Q: What does PBEsol+DMFT give for CInTi₂ MAX phase (ε_[0001] = -1.5%, uniaxial)?
A: The largest long-lived d-shell local moment in the paramagnetic state is 0.066 μB, the largest instantaneous d-shell moment m_inst is 1.557 μB and the quasi-particle mass in units of the bare band mass is 1.114.

Task: estimate the PBEsol+DMFT result for MoS₂Se₆Ti₂W [Pmm2, no. 25].
Answer: largest long-lived d-shell local moment in the paramagnetic state 0.241 μB, largest instantaneous d-shell moment m_inst 1.765 μB and quasi-particle mass in units of the bare band mass 1.092

Q: What does PBEsol+DMFT give for La₂Li₃Ru [R3̄m, no. 166]?
A: The largest long-lived d-shell local moment in the paramagnetic state is 0.000 μB, the largest instantaneous d-shell moment m_inst is 1.507 μB and the quasi-particle mass in units of the bare band mass is 1.032.

Task: estimate the PBEsol+DMFT result for Al₇Ti [Fm3̄m, no. 225].
Answer: largest long-lived d-shell local moment in the paramagnetic state 0.267 μB, largest instantaneous d-shell moment m_inst 1.708 μB and quasi-particle mass in units of the bare band mass 1.105

Q: What does PBEsol+DMFT give for Au₃Mo [Pmmn, no. 59]?
A: The largest long-lived d-shell local moment in the paramagnetic state is 1.130 μB, the largest instantaneous d-shell moment m_inst is 2.186 μB and the quasi-particle mass in units of the bare band mass is 1.772.

Task: estimate the PBEsol+DMFT result for Hf2VSSe5 [P3m1] (on the lattice of Hf2SnSSe5).
Answer: largest long-lived d-shell local moment in the paramagnetic state 1.236 μB, largest instantaneous d-shell moment m_inst 2.050 μB and quasi-particle mass in units of the bare band mass 2.170

Task: estimate the PBEsol+DMFT result for D019 Fe₃Ga (ε_[0001] = +1.6%, uniaxial).
Answer: largest long-lived d-shell local moment in the paramagnetic state 1.514 μB, largest instantaneous d-shell moment m_inst 2.206 μB and quasi-particle mass in units of the bare band mass 3.897

Task: estimate the PBEsol+DMFT result for ReB2-type B₂Ru [P6₃/mmc, no. 194] (ε_[0001] = +1%, uniaxial).
Answer: largest long-lived d-shell local moment in the paramagnetic state 0.072 μB, largest instantaneous d-shell moment m_inst 1.532 μB and quasi-particle mass in units of the bare band mass 1.105

Task: estimate the PBEsol+DMFT result for Mn3FeCo2Ni2 [C222].
Answer: largest long-lived d-shell local moment in the paramagnetic state 2.174 μB and largest instantaneous d-shell moment m_inst 2.814 μB

Task: estimate the PBEsol+DMFT result for MnGaSn [I4mm] (+0.5% biaxial strain in the (001) plane).
Answer: largest long-lived d-shell local moment in the paramagnetic state 3.120 μB and largest instantaneous d-shell moment m_inst 3.361 μB

Task: estimate the PBEsol+DMFT result for MoNbSeTe₃ [P3m1, no. 156].
Answer: largest long-lived d-shell local moment in the paramagnetic state 0.292 μB, largest instantaneous d-shell moment m_inst 1.789 μB and quasi-particle mass in units of the bare band mass 1.189

Task: estimate the PBEsol+DMFT result for cubic perovskite BaO₃Ru [Pm3̄m, no. 221].
Answer: largest long-lived d-shell local moment in the paramagnetic state 0.985 μB, largest instantaneous d-shell moment m_inst 1.751 μB and quasi-particle mass in units of the bare band mass 2.109

Task: estimate the PBEsol+DMFT result for BaF₆NiZn [P312, no. 149].
Answer: largest long-lived d-shell local moment in the paramagnetic state 1.934 μB and largest instantaneous d-shell moment m_inst 1.951 μB

Q: What does PBEsol+DMFT give for TiNb2Mo [Fm-3m]?
A: The largest long-lived d-shell local moment in the paramagnetic state is 0.289 μB, the largest instantaneous d-shell moment m_inst is 1.754 μB and the quasi-particle mass in units of the bare band mass is 1.170.

Task: estimate the PBEsol+DMFT result for CuRu₃Y₂ [R3̄m, no. 166].
Answer: largest long-lived d-shell local moment in the paramagnetic state 0.240 μB, largest instantaneous d-shell moment m_inst 1.544 μB and quasi-particle mass in units of the bare band mass 1.264

Task: estimate the PBEsol+DMFT result for rocksalt CNb (ε_[111] = +1.5%, uniaxial).
Answer: largest long-lived d-shell local moment in the paramagnetic state 0.000 μB, largest instantaneous d-shell moment m_inst 1.653 μB and quasi-particle mass in units of the bare band mass 1.058

Task: estimate the PBEsol+DMFT result for InNi₃Sn₂ [P6/mmm, no. 191] (+1.5% (0001) biaxial strain).
Answer: largest long-lived d-shell local moment in the paramagnetic state 0.034 μB, largest instantaneous d-shell moment m_inst 0.962 μB and quasi-particle mass in units of the bare band mass 1.233

Q: What does PBEsol+DMFT give for B2 MnPd (+2% (110) biaxial strain) (remark: not the ground state)?
A: The largest long-lived d-shell local moment in the paramagnetic state is 3.997 μB and the largest instantaneous d-shell moment m_inst is 4.071 μB.

Q: What does PBEsol+DMFT give for NbW3 [P4/mmm]?
A: The largest long-lived d-shell local moment in the paramagnetic state is 0.000 μB, the largest instantaneous d-shell moment m_inst is 1.695 μB and the quasi-particle mass in units of the bare band mass is 1.016.

Q: What does PBEsol+DMFT give for Ir₂RhV [P4/mmm, no. 123] (+2% (110) biaxial strain)?
A: The largest long-lived d-shell local moment in the paramagnetic state is 0.169 μB, the largest instantaneous d-shell moment m_inst is 1.837 μB and the quasi-particle mass in units of the bare band mass is 1.121.

Q: What does PBEsol+DMFT give for FeSc [Pm3̄m, no. 221]?
A: The largest long-lived d-shell local moment in the paramagnetic state is 0.706 μB, the largest instantaneous d-shell moment m_inst is 1.827 μB and the quasi-particle mass in units of the bare band mass is 1.647.

Q: What does PBEsol+DMFT give for GaNi₂Pd [P4/mmm, no. 123] (+0.8% (110) biaxial strain)?
A: The largest long-lived d-shell local moment in the paramagnetic state is 0.273 μB, the largest instantaneous d-shell moment m_inst is 1.022 μB and the quasi-particle mass in units of the bare band mass is 2.013.

Task: estimate the PBEsol+DMFT result for TiCo2Ge [Fm-3m] (-1% biaxial strain in the (110) plane).
Answer: largest long-lived d-shell local moment in the paramagnetic state 0.482 μB, largest instantaneous d-shell moment m_inst 1.431 μB and quasi-particle mass in units of the bare band mass 1.861

Q: What does PBEsol+DMFT give for N₂V₃ [R3̄c, no. 167]?
A: The largest long-lived d-shell local moment in the paramagnetic state is 0.194 μB, the largest instantaneous d-shell moment m_inst is 1.777 μB and the quasi-particle mass in units of the bare band mass is 1.315.

Q: What does PBEsol+DMFT give for Ga₂Ru [Fddd, no. 70]?
A: The largest long-lived d-shell local moment in the paramagnetic state is 0.031 μB and the largest instantaneous d-shell moment m_inst is 1.461 μB.

Task: estimate the PBEsol+DMFT result for Ti2CN [Pnnm].
Answer: largest long-lived d-shell local moment in the paramagnetic state 0.080 μB, largest instantaneous d-shell moment m_inst 1.492 μB and quasi-particle mass in units of the bare band mass 1.094

Q: What does PBEsol+DMFT give for Bi₃Ni₄PTe₄ [P3m1, no. 156]?
A: The largest long-lived d-shell local moment in the paramagnetic state is 0.045 μB, the largest instantaneous d-shell moment m_inst is 0.981 μB and the quasi-particle mass in units of the bare band mass is 1.092.

Q: What does PBEsol+DMFT give for Fe₂GaZr [Fm3̄m, no. 225] (at the lattice parameters of TiFe₂Ga) (remark: doubtful: a control may not isolate what it is meant to, or may not be quite as described)?
A: The largest long-lived d-shell local moment in the paramagnetic state is 0.391 μB, the largest instantaneous d-shell moment m_inst is 1.704 μB and the quasi-particle mass in units of the bare band mass is 1.491.

Q: What does PBEsol+DMFT give for FeGe2 [I4/mcm] (+1.6% biaxial strain in the (110) plane)?
A: The largest long-lived d-shell local moment in the paramagnetic state is 0.968 μB, the largest instantaneous d-shell moment m_inst is 1.927 μB and the quasi-particle mass in units of the bare band mass is 2.640.

Q: What does PBEsol+DMFT give for AuNb [P2₁/m, no. 11]?
A: The largest long-lived d-shell local moment in the paramagnetic state is 0.117 μB, the largest instantaneous d-shell moment m_inst is 1.748 μB and the quasi-particle mass in units of the bare band mass is 1.094.

Task: estimate the PBEsol+DMFT result for MgRhZr₂ [P4mm, no. 99] (at 4.5 GPa).
Answer: largest long-lived d-shell local moment in the paramagnetic state 0.029 μB, largest instantaneous d-shell moment m_inst 1.126 μB and quasi-particle mass in units of the bare band mass 1.015

Task: estimate the PBEsol+DMFT result for WRuAl [P3112].
Answer: largest long-lived d-shell local moment in the paramagnetic state 0.083 μB, largest instantaneous d-shell moment m_inst 1.511 μB and quasi-particle mass in units of the bare band mass 1.088